transition-state theory on r²SCAN+rVV10 run on clean tungsten (110) surface, reaction [C3H7O]* + Hf(NMe2)4 → NMe2* + [C3H7O]Hf(NMe2)3 (Hf(NMe2)4 = tetrakis(dimethylamido)hafnium) at a full inhibitor layer of isopropanol (bound by iPrOH → C3H7O* + ½ H2; 4.0 per nm²), 1.48 nm² cell, gas at 10 Pa (remark: not checked against measurements; a structure isn't fully relaxed; from a constrained structure, not a true saddle; includes a rearrangement of the surface; the final products' energy is unknown; the top may be a constrained point on the way into the layer; with estimated vibrations) finished: log10 of the net rate per site in s⁻¹, ignoring competing reactions (150 °C) = -27.4, log10 of the net rate per site in s⁻¹, ignoring competing reactions (250 °C) = -23.4, log10 of the net rate per site in s⁻¹, ignoring competing reactions (350 °C) = -20.7
HSE06 on r²SCAN geometries run on amorphous InGaZnO4 (cooled at 3 K/ps), Zn atom (bonded to 5 O at 1.99 to 2.19 Å), defect-free, quenched sample 8 (remark: such values missed their lab check; a learned potential made the glass) finished: quadrupole coupling C_Q of ⁶⁷Zn = -16.8 MHz
r²SCAN+rVV10 run on (3-aminopropyl)triethoxysilane adsorbed on TiN(111), with a full layer of O in the places of the next N, and H on one O in three, coverage 0.62 per nm², intact (remark: not checked against measurements; an idealized termination; at best metastable, as a reacted form is lower in r2SCAN+rVV10) finished: adsorption energy (negative if bound) = -1.90 eV
ωB97X-D3(BJ) run on gaseous Zr(OiPr)2⁻, doublet, anion of: diisopropoxozirconium finished: Zr-O distance (center to ligand) = 1.982 Å, O-Zr-O angle = 177 degrees
transition-state theory on r²SCAN+rVV10 run on a-SiO2 with an OH site density of 4.1 sites/nm², reaction O-H* + HfCpCl3 → O-HfCl3* + CpH (HfCpCl3 = trichloro(cyclopentadienyl)hafnium) at a full inhibitor layer of bis(dimethylamino)dimethylsilane (bound by SiMe2(NMe2)2 + H* → SiC4H12N* + C2H7N; 2.1 per nm²), 1.45 nm² cell, gas at 10 Pa (remark: not checked against measurements; an unconfirmed saddle; one patch of a glass that a learned potential made; the slab has a lower form; with estimated vibrations) finished: log10 of the prefactor of the reaction from the adsorbed state in s⁻¹ (250 °C) = 11.4, log10 of the rate constant of the reaction from the adsorbed state in s⁻¹ (250 °C) = -7.4
r²SCAN on HSE06 geometries run on monoclinic hafnium oxide, H in an interstitial position next to a Ti substitutional on Hf (H_i–Ti_Hf), charge 0, spin 1/2, about C1 symmetry, nucleus: O with 1 H at 1.80 Å, 2 Hf at 2.05 to 2.11 Å and 1 Ti at 2.09 Å, 2.09 Å from the atom with the most spin finished: quadrupole coupling eQVzz/h of ¹⁷O = -0.97 MHz, net spin on the atom (in its Voronoi cell) = 0.012 electrons
LAK on r²SCAN geometries run on amorphous oxide with a metal composition of In:Ga:Zn = 2:1:1, Ga atom (bonded to 5 O at 1.85 to 2.32 Å), defect-free, quenched sample 1 (remark: such values missed their lab check; a learned potential made the glass) finished: quadrupole coupling C_Q of ⁷¹Ga = -18.5 MHz
RPBE//r²SCAN+rVV10 run on stepped Si(001)-(2×1) (rebonded SB steps, otherwise clean), reaction CH3* + H* → CH4(g) (recombinative desorption) at two neighbouring rebonded atoms at a step's foot (Si-CH3 and Si-H), 4.73 nm² cell (remark: not checked against measurements; other bonds change too; the steps were kept buckled, though a level form with spins is lower in some methods) finished: desorption energy of the gaseous product = -0.04 eV